Computed values

Calculations on Nb7Ta2 (#12) ((100) in-plane biaxial strain of +2%) with DFT-HSE06 yield a volume of 17.9 Å³ per atom. With DFT-r2SCAN, we obtain for V4TaZr (#216) a calculated band gap of 0.00 eV. With SevenNet-0 (machine-learned potential), we obtain for Na4K2Rb2SeS3 (#107) a transverse speed of sound in a polycrystal of 2.038 km/s and an elastic Debye temperature of 221.0 K. Calculations on Al2Ga2InAs5 (#44) with DFT-r2SCAN yield a calculated smallest direct gap of 1.292 eV.